Calculated properties

Ag$_{4}$Pd$_{3}$ (Immm) | HSEsol | computed E$_{g}$ 0.00 eV
AcBrFI (R3m), 2D sheet, 1 layer | LDA (VWN) | computed E$_{g}$ 3.48 eV
ordered Hf$_{0.5}$Ti$_{0.5}$N (P6$_{3}$/mmc) | DFT (r2SCAN) | computed E$_{g}$ 0.00 eV
MoTa, film with its surfaces parallel to the (001) planes, about 11 Å thick ({110} on the underlying cubic axes), with Ti for the outermost Ta | hybrid DFT (HSE06) | computed E$_{g}$ 0.00 eV